According to PBE, a (010)-oriented film of CaMgSi (roughly 9 angstroms thick) has an electron affinity χ of 3.12 eV. According to PBE0, a (100)-oriented surface of KLaO$_{6}$Ti$_{2}$ [#121] (10.9 Å thick film) has an electron affinity χ of 2.86 eV. At the HSE06@PBE level, a (100)-oriented surface of GaLiSSe [#31] (9.7 Å thick film) shows an electron affinity χ of 3.47 eV. At the PBE level, a (001)-oriented surface of AlN$_{3}$Sc$_{2}$ [#63] (8.7 Å thick film) shows an electron affinity χ of 2.88 eV. At the LDA level, a (001)-oriented surface of KS$_{2}$Sb [#15] (14.8 Å thick film) shows an electron affinity χ of 3.71 eV. According to PBEsol, an ultrathin sheet of PS$_{3}$Sn [#148] (1L nanosheet) has an electron affinity χ of 4.18 eV. At the r²SCAN+rVV10 level, an ultrathin sheet of ordered Sn$_{0.5}$Ge$_{0.5}$Te (remark: doubtful) shows an electron affinity χ of 3.50 eV. According to HSE06@PBE, a (010)-oriented surface of ordered Hf$_{0.5}$Zr$_{0.5}$O$_{2}$ [#7] (5.0 Å thick film) has an electron affinity χ of 3.08 eV. At the PBEsol level, a (11-20)-oriented surface of ferroelectric LiNbO$_{3}$ (10.1 Å thick film) shows an electron affinity χ of 4.05 eV. Experiment gives LiNbO3 (R3c) an electron affinity of 1.5 eV. According to HSE06@PBE, the (010) surface of InGaAlAs3 [Cm] (4.2 Å film) has an electron affinity χ of 3.27 eV. According to HSE06@PBE, a (100)-oriented surface of ordered Ge$_{0.5}$Si$_{0.5}$O$_{2}$ [#31] (7.0 Å thick film) has an electron affinity χ of 5.52 eV. According to PBEsol, a (0001)-oriented surface of hexagonal Cl$_{3}$La [#176] (4.3 Å thick film) has an electron affinity χ of 3.39 eV. At the PBE level, a (100)-oriented surface of AlGaS$_{3}$ [#12] (7.6 Å thick film) shows an electron affinity χ of 4.72 eV. At the LDA level, a (010)-oriented surface of GeN$_{2}$OSi [#9] (5.6 Å thick film) shows an electron affinity χ of 4.58 eV. According to PBEsol, a (100)-oriented surface of CuLaOSe [#129] (4.0 Å thick film) has an electron affinity χ of 2.89 eV. At the PBE level, a (110)-oriented surface of rock salt PbSe (19.8 Å thick film) shows an electron affinity χ of 4.21 eV. When PbSe (Fm-3m) is measured, the electron affinity is 4.2 eV.